{"formula": "the reaction CH2CHC* → CHCHC* + H* on Si-terminated NiSi2(111)", "xc": "optB88-vdW//rev-vdW-DF2", "remark": "not checked against measurements", "reaction energy at infinite separation of the adsorbed species [eV]": 0.08}
{"formula": "isolated neutral Mg–Nb diatomic system", "case": "lowest-energy electronic solution found, vs. two non-interacting atoms", "xc": "scalar-relativistic PBE0", "remark": "not checked against measurements", "V(r = 0.2 Å) [eV]": 9231.4, "V(r = 0.25 Å) [eV]": 5702.3, "V(r = 0.3 Å) [eV]": 3712.6, "V(r = 0.35 Å) [eV]": 2544.8, "V(r = 0.4 Å) [eV]": 1823.9, "V(r = 0.45 Å) [eV]": 1345.7}